DFT results

When monoclinic TcGdLi4O6 (C2) is calculated with r2SCAN meta-GGA, the calculated least direct gap is 0.57 eV.

When CaY2Ag3In3 (Amm2) is calculated with r2SCAN meta-GGA, the volume is 23.4 Å³/atom.

We ran r2SCAN meta-GGA on monoclinic IrFe (C2/m) and found that its mean Bader basin volume (Fe) is 10.0 Å³ and its mean Bader basin volume (Ir) is 16.6 Å³.

We ran r2SCAN meta-GGA on cubic GaRuNiHf (F-43m) and found that its interband ε2 (3 eV) is 18 and its interband ε2 (5 eV) is 17.

When La2AuGa3 (Fmmm) is calculated with r2SCAN meta-GGA, the calculated band gap is 0.00 eV.

We ran r2SCAN meta-GGA on tetragonal Al3PdY4 (P4/mmm) and found that its states at the Fermi level is 0.34 per eV per atom.

When orthorhombic IrNi2Ti3 (Cmmm) is calculated with r2SCAN meta-GGA, the states at Fermi level with spin-orbit coupling is 0.66 per eV per atom and the cohesive energy with spin-orbit coupling is 5.49 eV/atom.

When orthorhombic Ni4YGe (Cmmm) is calculated with r2SCAN meta-GGA, the resistivity times mean free path along worst axis is 14.8 ×10⁻¹⁶ Ω m².